Calculated properties

1. Ti8CdCu3 (space group C2/m), +1.2% uniaxial strain along [001]: PET-OMAD-S (machine-learned potential) V/N 15.6 Å3/atom
2. Ti6NiPt (space group Pm-3): r²SCAN+rVV10 V/N 15.2 Å3/atom
3. ordered SnS1.5Se0.5, 2D form: r²SCAN-L hole effective mass mh* harmonically averaged over directions 0.388 mₑ
4. Sr6IrO (space group P-31m): SevenNet-l3i5 (machine-learned potential) V/N 39.4 Å3/atom
5. ZrSi6C3Ge4 (space group Cm): SevenNet-0 (machine-learned potential) (remark: doubtful: it relaxed to a cell whose proportions differ from the given one's by over 8%) V/N 15.0 Å3/atom
6. ZrTaPt8 (space group Cmmm): r²SCAN enthalpy of formation -0.39 eV/atom
7. ordered Si1.5Ge0.5C (space group C222): PET-OMAD-S (machine-learned potential) elastic-constant Debye temperature TD 712.4 K
8. ZnHfS3 (space group R-3), at 6 GPa: mBJ (remark: doubtful) electron effective mass 0.84 mₑ
9. ordered LiGaSe1.5Te0.5 (space group C2): GGA-PBEsol hole effective mass mh* harmonically averaged over directions 0.401 mₑ, G_VRH 15.87 GPa, E_VRH 41.50 GPa, Poisson's ratio (Voigt–Reuss–Hill average) 0.307, longitudinal acoustic velocity (polycrystalline average) 3.605 km/s
10. ZrCrIr6 (space group P4/mmm), at the lattice parameters of VCrIr6: GGA-PBEsol average nearest-neighbour interatomic distance 2.616 angstrom, average distance from the Zr site to its 12 nearest neighbors 2.715 angstrom
11. LaCu2Ga2 (space group P4/nmm): r²SCAN electronic density of states near the Fermi level (within about 0.2 eV) 0.593 states/eV per atom
12. TlInSn2Bi2 (space group P1): PET-OMat-S (machine-learned potential) enthalpy of formation 0.05 eV/atom